DFT results

Task: estimate the MACE-MPA-0 (machine-learned potential) result for LaYSc2O6 (space group Fm-3m) (remark: without LO-TO splitting).
Answer: ω_max(Γ) 830 1/cm

Q: What does r²SCAN give for NaLuNi6O8 (space group P1)?
A: The net magnetization is 0.3 μ_B/atom.